Calculated properties

Task: estimate the r²SCAN+rVV10 result for amorphous Se-As (24 at.% As, balance Se) (remark: a learned potential made the glass).
Answer: harmonic heat capacity (100 K) 0.227 J/(g K), harmonic heat capacity (150 K) 0.268 J/(g K), harmonic heat capacity (200 K) 0.288 J/(g K), harmonic heat capacity (250 K) 0.298 J/(g K), harmonic heat capacity (300 K) 0.304 J/(g K) and harmonic heat capacity (400 K) 0.311 J/(g K)

Task: estimate the r²SCAN+rVV10 result for amorphous (Si0.3Te0.7)O2 (remark: a learned potential made the glass).
Answer: harmonic heat capacity (500 K) 0.501 J/(g K) and harmonic heat capacity (600 K) 0.521 J/(g K)

Q: What does r²SCAN+rVV10 give for amorphous Hf14.5La12.2Al9.8Zr2.7O47.4N13.4 (remark: a learned potential made the glass)?
A: The harmonic heat capacity (500 K) is 0.388 J/(g K) and the harmonic heat capacity (600 K) is 0.401 J/(g K).

Q: What does r²SCAN+rVV10 give for amorphous tantalum hafnium oxide (Ta0.51Hf0.49O2.255) (remark: a learned potential made the glass)?
A: The harmonic heat capacity (500 K) is 0.332 J/(g K) and the harmonic heat capacity (600 K) is 0.344 J/(g K).